DFT results

[r2SCAN] rhombohedral KFrCl2 in R-3m, #166: lowest Γ-point phonon frequency excluding acoustic modes (imaginary reported as negative) = 60.94 cm^-1, average high-frequency dielectric constant = 2.380, n_avg (long-wavelength limit, mean over directions) = 1.543, ne − no = 0.007
[PET-OMAD-S (machine-learned potential)] rhombohedral SnTi2N in R-3m, #166, in the Ti2GeN lattice: lowest Γ-point phonon frequency excluding acoustic modes (imaginary reported as negative) = 118.0 cm^-1
[PBEsol] AgZn5 in P-62m: lowest Γ-point phonon frequency excluding acoustic modes (imaginary reported as negative) = 100.5 cm^-1, ab-plane electron-phonon resistivity at 300 K = 7.399 μΩ cm, c-axis electron-phonon resistivity at 300 K = 3.895 μΩ cm, EPC constant λ = 0.223, mean free path le of conduction electrons at 300 K = 25.85 nm
[r2SCAN] Ca2ZnN2 in C2/m: lowest Γ-point phonon frequency excluding acoustic modes (imaginary reported as negative) = 110.3 cm^-1, mean κ_lat (T = 300 K) = 5.014 W/m-K, average lattice thermal conductivity of the isotopically pure crystal at 300 K = 5.095 W/m-K